tungsten digermanide (I4/mmm) by HSE06 → density of states within about 0.2 eV of the Fermi level 0.108 states/eV per atom
SnAg2SrS3Se (P1) by HSE06 → energy of formation -0.81 eV/atom